| Formula | Space group | Method | Result |
|---|---|---|---|
| HfTi2WN4 | Pmm2 | SevenNet-0 (machine-learned potential) | bulk modulus 299 GPa |
| tetragonal RhIn2 | P4/mmm, #123 | r2SCAN | density 8.688 g/cm3; average distance from each atom to its closest neighbor 2.746 Å; lattice parameter a 4.591 Å; unit-cell parameter c 3.016 Å; Rh-site bond length averaged over the 10 nearest neighbours 2.800 Å |